| compound | space group | functional | result |
|---|---|---|---|
| SnFeLi4O6 | C2 | r²SCAN+U | electron density of states mass 4.9 m_e; effective density of conduction states at 300 K 2.7e+20 per cm³; distance to the next conduction band of its spin 1.42 eV; hole mass 2.6 m_e; hole density of states mass 5.3 m_e; effective density of valence states at 300 K 3e+20 per cm³ |
| diselenium dichloride | P21/c | r²SCAN+rVV10 | electron density of states mass 4.2 m_e; effective density of conduction states at 300 K 2.1e+20 per cm³; distance to the next conduction band 0.00 eV; hole mass 3.8 m_e; hole density of states mass 5.9 m_e; effective density of valence states at 300 K 3.6e+20 per cm³ |
| Mn2CaI6 | P-31m | r²SCAN+U+rVV10 | electron density of states mass 5.1 m_e; effective density of conduction states at 300 K 2.9e+20 per cm³; distance to the next conduction band of its spin 0.00 eV; hole mass 3.3 m_e; hole density of states mass 9.9 m_e; effective density of valence states at 300 K 7.8e+20 per cm³ |
| Ag2In2GeO6 | C2/m | DFT (r2SCAN) | electron density of states mass 0.39 m_e; effective density of conduction states at 300 K 6.2e+18 per cm³; distance to the next conduction band 3.90 eV; hole mass 1.9 m_e; hole density of states mass 3.2 m_e; effective density of valence states at 300 K 1.4e+20 per cm³ |
| C8H9N3O | P-1 | r²SCAN+rVV10 | electron density of states mass 4.5 m_e; effective density of conduction states at 300 K 2.4e+20 per cm³; distance to the next conduction band 0.26 eV; hole mass 14 m_e; hole density of states mass 13 m_e; effective density of valence states at 300 K 1.1e+21 per cm³ |
| Rb2Zr(IO3)6 | R-3 | DFT (r2SCAN) | electron density of states mass 4.2 m_e; effective density of conduction states at 300 K 2.2e+20 per cm³; distance to the next conduction band 0.06 eV; hole mass 3.5 m_e; hole density of states mass 3.6 m_e; effective density of valence states at 300 K 1.7e+20 per cm³ |
| LaTi(PO4)2 | C2 | r²SCAN+U | electron density of states mass 13 m_e; effective density of conduction states at 300 K 1.1e+21 per cm³; distance to the next conduction band of its spin 0.10 eV; hole mass 26 m_e; hole density of states mass 17 m_e; effective density of valence states at 300 K 1.7e+21 per cm³ |
| PrNa3Cl6 | R3 | r²SCAN+rVV10 | electron density of states mass 11 m_e; effective density of conduction states at 300 K 8.7e+20 per cm³; distance to the next conduction band 0.02 eV; hole mass 9.1 m_e; hole density of states mass 11 m_e; effective density of valence states at 300 K 8.6e+20 per cm³ |